Simulation summary

Compound & Case & Method & Average lattice thermal conductivity at 600 K (HSE06) [W/m-K] & Smallest eigenvalue of κ_lat (HSE06, phonon BTE, T = 600 K) [W/m-K] & κL,max/κL,min at 600 K (HSE06, BTE) & Mean frequency-normalised phonon linewidth at 600 K from HSE06 Boltzmann transport [%] & Wave-like tunneling fraction of κL at 600 K from the Boltzmann transport equation with HSE06 [%] \\
\hline
andalusite (Al2SiO5) & temperature: 600 & Boltzmann equation in the hybrid HSE06 & 5.3 & 3.68 & 1.80 & 4.63 & 24.47 \\